Simulation summary

compound & system & method & remark & hydrogen binding energy relative to the interstitial 4.9 Å inside GaN, with the Fermi level at the valence band maximum of GaN (positive if bound) [eV] & binding energy (positive if bound) relative to interstitial H 4.9 Å into the GaN, Fermi level at mid-gap of GaN [eV] & energy to release H into an interstitial site 4.9 Å into GaN, Fermi level at the GaN conduction-band minimum [eV] \\
\hline
O on N's site with added H near the interface of Si3N4 on the polar faces of GaN & in the GaN, 6.0 Å away from interface 2 with Si$_3$N$_4$, nitrogen face (000$\bar{1}$) & r2SCAN meta-GGA & one site in one model; not checked against measurements & -0.32 & -0.32 & 0.40 \\